Simulation summary

- BiSc$_6$Te$_5$ (space group C2/m), (131) face: r²SCAN+rVV10 surface energy γ 0.58 J m-2
- ordered Hf$_{0.875}$Ti$_{0.125}$O$_2$ (space group P$\bar{1}$), (111) face: DFT (r2SCAN) surface energy γ 1.19 J m-2
- Sc$_5$AsSe$_5$ (space group C2/m), (101) face: DFT (r2SCAN) surface energy γ 0.57 J m-2
- Fe$_3$Pb (space group Pmmn), (012) face: DFT (r2SCAN) surface energy γ 0.90 J m-2
- PdCu$_7$ (space group Fm$\bar{3}$m), (331) face: DFT (r2SCAN) surface energy γ 1.77 J m-2
- InSn$_2$S$_4$ (space group C2/m), (40$\bar{1}$) face: r²SCAN+rVV10 (remark: perhaps lowered by a distortion) surface energy γ 0.19 J m-2
- ordered Ga$_{0.5}$Al$_{0.5}$P (space group P$\bar{4}$m2), (100) face: DFT (r2SCAN) surface energy γ 0.98 J m-2
- Y4Zr3O12 (space group P1), (1-20) surface: DFT (r2SCAN) surface energy γ 1.15 J m-2
- Ti$_2$ZnAl (space group P4/mmm), (111) face: DFT (r2SCAN) surface energy γ 1.79 J m-2
- CaNiBN (space group P4/nmm), (001) face, spin-paired calculation: DFT (r2SCAN) surface energy γ 0.78 J m-2
- Heusler Fe2TiSn (space group Fm-3m), (311) surface: DFT (r2SCAN) surface energy γ 1.82 J m-2
- SrRh2As2 (space group I4/mmm), (116) surface: DFT (r2SCAN) surface energy γ 0.76 J m-2
- Ca$_8$N$_5$ (space group F$\bar{4}$3m), (100) face: DFT (r2SCAN) surface energy γ 0.60 J m-2
- Ba$_3$RhO$_5$ (space group Immm), (001) face: DFT (r2SCAN) surface energy γ 0.70 J m-2
- HfZr$_4$N (space group C2/c), (110) face: DFT (r2SCAN) surface energy γ 1.91 J m-2
- NaYGeO$_4$ (space group Pnma), (101) face: DFT (r2SCAN) surface energy γ 1.06 J m-2